hexagonal YScCTe (P-6m2), same cell size and shape as YScCSe; r²SCAN; phonon contribution to the basal-plane electrical resistivity at 300 K: 28.52 μΩ cm; electron-phonon coupling strength λ: 0.168; mean free path of electrons at 300 K: 14.19 nm
tetragonal CGe2Si5 (I-42m), under +2.25% shear between [110] and [001]; PET-OMat-S+D3(BJ) (machine-learned potential); lowest optical phonon frequency at Γ (imaginary shown as negative): 136.9 cm⁻¹
TiO2-II (Pbcn); HSE06; calculated E_g^dir: 4.256 eV; vs experimental value: TiO2 (anatase, I41/amd): smallest direct gap 3.5 eV
D019 Zr3Al; LDA; formation energy per atom: -0.31 eV/atom
Ti2MoZr6N3 (C2/m), -3% uniaxial strain along [010]; HSE06; cell volume per atom: 16.5 Å³/atom
orthorhombic Ti6Nb3NiPd2 (Cmmm); LDA (remark: doubtful: it includes the strain energy of another functional's geometry); formation energy per atom: -0.28 eV/atom
Ba2CaSnTe4 (P2/m); rSCAN (remark: doubtful: it includes the strain energy of another functional's geometry); formation energy per atom: -1.54 eV/atom
triclinic ZnCd3SSe2Te (P1); PET-OMat-S (machine-learned potential); bulk modulus: 46 GPa
tetragonal NbCu3 (I4/mmm), same cell size and shape as NbAl3; OFR2; mean density of states in a window of roughly ±0.2 eV centred on E_F: 1.055 states/eV per atom; average Fermi velocity: 2.604 10⁵ m/s
monoclinic HfPtS2Se2 (C2/m); r2SCAN+rVV10 (remark: doubtful); lowest optical phonon frequency at Γ (imaginary shown as negative): -76.89 cm⁻¹
monoclinic CuAl2Se3I (Cm); HSE06; calculated E_g^dir: 2.420 eV
CuAl3 (P4/nmm); PET-OMat-S (machine-learned potential); formation energy per atom: -0.08 eV/atom